Calculated properties

CsKAgLaCl6 (F-43m)
functional: PET-OMAD-S (machine-learned potential)
V/N: 31.6 Å³ per atom

Al3In3P3Sb2As (Amm2)
functional: r²SCAN
ΔE relative to the Pmm2 configuration: -5.040 meV per atom

HfGeSiN4 (Cm), -1.2% isotropic strain within the (001) plane
functional: PET-OMAD-S+D3(BJ) (machine-learned potential)
strain energy per atom: 4.172 meV per atom
direction-averaged in-plane stress σip (positive for tension): -5.133 GPa

Ca5As3H (P63/mcm), +1% biaxial strain in the (0001) plane
functional: MACE-MPA-0+D3(BJ) (machine-learned potential)
strain energy per atom: 2.011 meV per atom
direction-averaged in-plane stress σip (positive for tension): 1.417 GPa